Simulation summary

Q: What does r2SCAN give for C54 TiSi2 in Fddd (-0.75% uniaxial strain along [010])?
A: The near-Fermi-level density of states (DOS, window half-width ≈ 0.2 eV) is 0.341 states/eV per atom, the intraband plasma frequency ωp (isotropic average) is 5.359 eV, the direction-averaged ρλ is 12.00 10⁻¹⁶ Ω m², the strain energy is 0.861 meV atom⁻¹ and the uniaxial stress (+ tensile, − compressive) is -2.574 GPa.
When unstrained TiSi2 (Fddd) is measured, the plasma energy is 4.2 eV (optical).